First-principles data

- rock salt SiC: DFT-LDA density of states within about 0.2 eV of the Fermi energy 0.132 states/eV per atom